TASK predicts that missing O atom with S added, near the boundary of amorphous SiO2 on amorphous InGaZnO4 (model 2) (0.4 Å deep in a-SiO2, measured from interface 1) (remark: one site in one model; shallow levels aren't counted; includes a wider rearrangement of the stack) has a stable charge state at the a-InGaZnO4 VBM of 3 e and a defect charge state with the Fermi level at the conduction band edge of amorphous InGaZnO4 of 0.00 e. r²SCAN gives missing O atom with 2 F atoms added, near the boundary of amorphous Al2O3 on amorphous InGaZnO4 (0.7 Å deep in a-InGaZnO4, measured from interface 2) (remark: one site in one model; shallow levels aren't counted) a stable charge state at the a-InGaZnO4 VBM of 2 e and a defect charge state with the Fermi level at the conduction band edge of amorphous InGaZnO4 of 0.00 e.